{"compound": "Sc4SbTe3", "space_group": "I4/mmm", "system": "(100) surface", "method": "r²SCAN", "remark": "on (100), next to Sc", "energy barrier for H₂ dissociation from the molecularly adsorbed state (r²SCAN) [eV]": 1.08, "Ea(H₂(g) dissociative adsorption, r2SCAN) [eV]": 0.868, "r²SCAN transition state energy for dissociative chemisorption of H₂ [eV]": 0.87}
{"compound": "Hf₄ZrN₄", "space_group": "#87", "system": "(001)-oriented surface", "method": "r²SCAN", "remark": "on (001), next to Hf", "energy barrier for H₂ dissociation from the molecularly adsorbed state (r²SCAN) [eV]": 0.47, "Ea(H₂(g) dissociative adsorption, r2SCAN) [eV]": 0.288, "r²SCAN transition state energy for dissociative chemisorption of H₂ [eV]": 0.29}
{"compound": "Ta₁₁In₄", "space_group": "#10", "system": "(001)-oriented surface", "method": "r²SCAN", "remark": "on the first side of (001), next to Ta", "energy barrier for H₂ dissociation from the molecularly adsorbed state (r²SCAN) [eV]": 0.04, "DFT-r2SCAN energy of side-by-side H₂ dissociation products [eV]": -2.26, "r²SCAN transition state energy for dissociative chemisorption of H₂ [eV]": -0.60}
{"compound": "SrAg8In4", "space_group": "I4/mmm", "system": "(101) surface", "method": "r²SCAN", "remark": "on the first side of (101), next to In and Sr", "energy barrier for H₂ dissociation from the molecularly adsorbed state (r²SCAN) [eV]": 0.62, "Ea(H₂(g) dissociative adsorption, r2SCAN) [eV]": 0.522, "r²SCAN transition state energy for dissociative chemisorption of H₂ [eV]": 0.52}
{"compound": "LaSnO", "space_group": "#129", "system": "(102)-oriented surface", "method": "r²SCAN", "remark": "on (102), next to La and Sn", "energy barrier for H₂ dissociation from the molecularly adsorbed state (r²SCAN) [eV]": 0.66, "Ea(H₂(g) dissociative adsorption, r2SCAN) [eV]": 0.577, "DFT-r2SCAN energy of side-by-side H₂ dissociation products [eV]": 0.04, "r²SCAN transition state energy for dissociative chemisorption of H₂ [eV]": 0.58}
{"compound": "Y₅Ge₂O₁₂", "space_group": "#12", "system": "(112̄)-oriented surface", "method": "r²SCAN", "remark": "on (11−2), nearest to O and Y", "energy barrier for H₂ dissociation from the molecularly adsorbed state (r²SCAN) [eV]": 0.35, "Ea(H₂(g) dissociative adsorption, r2SCAN) [eV]": 0.23, "r²SCAN transition state energy for dissociative chemisorption of H₂ [eV]": 0.23}
{"compound": "rock-salt strontium telluride", "space_group": "#225", "system": "(100)-oriented surface", "method": "r²SCAN", "remark": "on (100), next to Sr and Te", "energy barrier for H₂ dissociation from the molecularly adsorbed state (r²SCAN) [eV]": 1.90, "Ea(H₂(g) dissociative adsorption, r2SCAN) [eV]": 1.823, "DFT-r2SCAN energy of side-by-side H₂ dissociation products [eV]": 1.78, "r²SCAN transition state energy for dissociative chemisorption of H₂ [eV]": 1.82}
{"compound": "CuMg₂InSe₄", "space_group": "#8", "system": "(010)-oriented surface", "method": "r²SCAN", "remark": "on (010), next to In and Se", "energy barrier for H₂ dissociation from the molecularly adsorbed state (r²SCAN) [eV]": 0.84, "Ea(H₂(g) dissociative adsorption, r2SCAN) [eV]": 0.697, "DFT-r2SCAN energy of side-by-side H₂ dissociation products [eV]": 0.50, "r²SCAN transition state energy for dissociative chemisorption of H₂ [eV]": 0.70}
{"compound": "ZnBeSe₂", "space_group": "#122", "system": "(110)-oriented surface", "method": "r²SCAN", "remark": "on (110), nearest to Se and Zn", "energy barrier for H₂ dissociation from the molecularly adsorbed state (r²SCAN) [eV]": 1.10, "Ea(H₂(g) dissociative adsorption, r2SCAN) [eV]": 1.042, "DFT-r2SCAN energy of side-by-side H₂ dissociation products [eV]": 0.93, "r²SCAN transition state energy for dissociative chemisorption of H₂ [eV]": 1.04}
{"compound": "zinc-blende CdS", "space_group": "F-43m", "system": "(110) surface", "method": "r²SCAN", "remark": "on (110), next to Cd and S", "energy barrier for H₂ dissociation from the molecularly adsorbed state (r²SCAN) [eV]": 1.14, "Ea(H₂(g) dissociative adsorption, r2SCAN) [eV]": 1.072, "DFT-r2SCAN energy of side-by-side H₂ dissociation products [eV]": 0.77, "r²SCAN transition state energy for dissociative chemisorption of H₂ [eV]": 1.07}
{"compound": "Hf₃GeN", "space_group": "#63", "system": "(130)-oriented surface", "method": "r²SCAN", "remark": "on (130), next to Hf", "energy barrier for H₂ dissociation from the molecularly adsorbed state (r²SCAN) [eV]": 0.10, "DFT-r2SCAN energy of side-by-side H₂ dissociation products [eV]": -1.10, "r²SCAN transition state energy for dissociative chemisorption of H₂ [eV]": -0.25}
{"compound": "PrEuRuH₆", "space_group": "#216", "system": "(111)-oriented surface", "method": "r²SCAN", "remark": "on the PrH3 side of (111), next to Pr", "energy barrier for H₂ dissociation from the molecularly adsorbed state (r²SCAN) [eV]": 0.89, "Ea(H₂(g) dissociative adsorption, r2SCAN) [eV]": 0.783, "r²SCAN transition state energy for dissociative chemisorption of H₂ [eV]": 0.78}